First-principles data

When Co5GaAl4 (No. 123) is calculated with r2SCAN meta-GGA (remark: without LO-TO splitting), the highest zone-center phonon is 430 cm-1.
When MgGaAlS4 (Imma) is calculated with r2SCAN meta-GGA (remark: without LO-TO splitting), the highest zone-center phonon is 421 cm-1.